First-principles data

Within r2SCAN+rVV10, C₇H₁₄O₆ (C2) is found to have a me*[010] of 1.6 m_e, an electron effective mass along [100] of 5.8 m_e and a conduction-band effective mass normal to the (001) plane of 18 m_e.